Calculated properties

When orthorhombic AlAgCu₄Co₂ in Pmm2 is calculated with DFT-PBEsol (remark: doubtful: the cell and its end members may not have kept one structure), the formation energy referenced to the Pmm2 phases of Co₂Cu₅Al and Co₂Ag₅Al is 33.91 meV per atom.
We ran DFT (r2SCAN) on monoclinic LuYSb₂O₈ in C2 and found that its conduction-band effective mass is 0.39 mₑ.
We ran DFT (r2SCAN) on the neutral Zn vacancy in tetragonal zinc indium selenide in P4̄2m (28-atom cell) and found that its avg. 1NN radial relaxation around the defect (+ outward, − inward) is -0.406 Å and its largest displacement of a host atom is 0.566 Å.
When the (11-20) surface of MnPbTeO6 in P312 (5.1 Å film) is calculated with PBEsol+SOC (remark: not the ground state), the largest single-site spin moment (m_max) is 2.516 Bohr magnetons and the maximum absolute local orbital moment is 0.037 Bohr magnetons.
When the (100) facet of orthorhombic Cu₂La₂O₅ in Pbam (8.1 Å film) is calculated with DFT-PBEsol, the surface energy per unit area is 1.6 J/m^2.
When the (0001) surface of Pt7Pd2 in P-31m (20.3 Å film) is calculated with DFT (LDA) (remark: doubtful: it includes the strain energy of another functional's geometry), the surface energy per unit area is 2.0 J/m^2.
When a Si-for-Ga substitution (site 3 of 4) in rhombohedral Ga₄In₃P₅As₂ in R3m (1 in 12) is calculated with MACE-MPA-0 (machine-learned potential), the energy of substitution is 1.0 eV.
We ran DFT (r2SCAN) on Mg substituting for Li in Cs2LiPO4 in Cmc21 (1 in 4) and found that its energy of substitution is 1.8 eV.
When the (010) facet of orthorhombic RuMo₂Nb₃ in Cmmm (6.7 Å film) is calculated with DFT-PBEsol, the vacuum work function is 4.6 eV.
We ran hybrid DFT (HSE06) on O substituting for P (site 3 of 3) in Al3NP2 in P-4m2 (1 in 16) and found that its theoretical largest Eg near the Fermi energy is 0.610 eV and its theoretical energy of the lowest unoccupied state relative to the highest occupied state is 0.000 eV.
We ran DFT (r2SCAN) on the (110) surface of Al2SiS in I-42d (7.8 Å film) and found that its surface energy per unit area is 0.8 J/m^2.
When an As-for-Te substitution in rhombohedral InAgSeTe in R3m (1 in 7) is calculated with SG4 (remark: doubtful: it includes the strain energy of another functional's geometry), the energy of substitution is 0.7 eV.
We ran DFT (r2SCAN) on the (100) facet of orthorhombic CoTi in Pnma (5.2 Å film) and found that its average DOS within approximately ±0.2 eV of the Fermi level is 0.696 states/eV per atom.
We ran r²SCAN+SOC on Zr3Ru3Ge2Si in P-62m and found that its average volume per atom is 16 A^3/atom.
We ran HSE03 on the (110) facet of tetragonal CuAg₃La₄ in P4/mmm (13.1 Å film) (remark: doubtful: it includes the strain energy of another functional's geometry) and found that its surface energy per unit area is 0.8 J/m^2.
We ran optB86b-vdW on a Nb-for-Zr substitution in cubic magnesium fluorozirconate (1 in 4) and found that its net μ_spin per cell is 1 Bohr magnetons and its largest single-site spin moment (m_max) is 0.865 Bohr magnetons.